Calculated properties

Q: What does DFT-r2SCAN give for Ti4SiN3 (P63/mmc)?
A: The shear modulus is 149 GPa and the E-modulus is 368 GPa.